Compound; Space group; Theory; Magnetic moment per atom [μB per atom]
K2MnVCl6; R-3; r²SCAN+U; 0.80
Ag2B4O7; C2; r²SCAN+rVV10; 0.00
La2O5Te; P-1, no. 2; DFT-PBE; 0.00
MgAl2S4 (magnesium aluminum sulfide); Pmn21, no. 31; DFT-r2SCAN; 0.00
Ta4GeAs3; Pmm2; DFT-r2SCAN; 0.00
Co2Sc3F15 (cobalt scandium fluoride); Pm, no. 6; r²SCAN+U; 0.00
TaIrSb (tantalum iridium antimonide); F-43m, no. 216; DFT-PBE; 0.00
K2AgFeF6; Fm-3m; DFT-r2SCAN; 0.00
Ba(OH)2·3H2O; Pm, no. 6; DFT-r2SCAN; 0.00
Li2MnTiO4 (lithium manganese titanium oxide); C2, no. 5; r²SCAN+U; 0.00
Li6FeCl8 (lithium iron chloride); Fm-3m, no. 225; DFT-r2SCAN; 0.00
H2SBr2; Imm2, no. 44; r²SCAN+rVV10; 0.00